Simulation summary

Q: What does HSE06 with spin–orbit coupling give for holes in BaSr5S6 (space group C2/m)?
A: The thermoelectric power at 600 K and a carrier density of 1e+18 cm⁻³ is 663 uV/K, the thermoelectric power at 600 K and a carrier density of 1e+19 cm⁻³ is 465 uV/K, the thermoelectric power at 600 K and a carrier density of 1e+20 cm⁻³ is 276 uV/K and the thermoelectric power at 600 K and a carrier density of 1e+21 cm⁻³ is 126 uV/K.